Calculated properties

Se substituting for I in BiTeI [P63mc] (1 in 8) was studied in HSE06, where its calculated max. energy gap near E$_F$ equals 1.326 eV, its calculated energy separation between the highest filled and lowest empty states equals 0.000 eV, its total magnetic moment per cell equals 1 Bohr magnetons and its highest spin moment of any atom equals 0.238 Bohr magnetons. In the lab, undoped BiTeI (P3m1) shows an optical gap of 0.45 eV (295 K, indirect edge, includes participating phonon energy, absorption edge).
A neutral Se vacancy in a sheet of gallium selenide GaSe (36-atom supercell) was studied in PBEsol, where its CBM depth below vacuum equals 4.70 eV.
Within optB88-vdW, a neutral Fe vacancy in FePI [#31] (24-atom cell, chemical potentials of the pure elements) (remark: doubtful: it includes the strain energy of another functional's geometry) is found to have an E$_{form}$ of 1.58 eV.
The (100) surface plane of In$_5$P$_2$Sb$_3$ [#44] (8.9-Å-thick slab) was studied in r2SCAN, where its CBM depth below vacuum equals 3.75 eV.
The (10-11) surface of GaAlO3 [R-3] (12.2 Å film) was studied in LDA, where its ionisation energy equals 7.32 eV.
The (100) surface plane of La$_2$Ni$_2$In intermetallic [#127] (7.5-Å-thick slab) was studied in r2SCAN, where its work function equals 2.56 eV.
Within revPBE+D3(BJ), the sodium bismuth selenide NaBiSe$_2$ [#227] (remark: doubtful: it includes the strain energy of another functional's geometry) is found to have a heat of formation of -0.77 eV per atom.
Within PET-OMat-S (machine-learned potential), Cl incorporated on the S sublattice in a sheet of molybdenum sulfide MoS$_2$ (1 of 24 replaced) is found to have a ΔE$_{sub}$ of 0.32 eV.